First-principles data

We ran PBEsol on the Σ37 (610)[001] symmetric tilt grain boundary in bcc W (remark: the same calculation in r2SCAN missed its lab check) and found that its grain boundary formation energy is 2.293 J m⁻².

When the Σ29 (423)[11-2] symmetric tilt grain boundary in CsCl-type RuAl is calculated with r2SCAN (remark: not checked against measurements), the GBE is 1.526 J m⁻² and the excess volume divided by interface area, δV is 0.27 Å.

We ran PBEsol on the asymmetric 46.8° grain boundary (1 -12 8)/(14 -3 2) (Σ19) in bcc Mo (remark: not checked against measurements) and found that its GBE is 2.24 J m⁻².

We ran PBEsol on the Σ5 (310)[001] symmetric tilt grain boundary in fluorite CoSi2 (remark: not checked against measurements; may include another fault beside the boundary; a lower structure may exist) and found that its grain boundary formation energy is 1.173 J m⁻².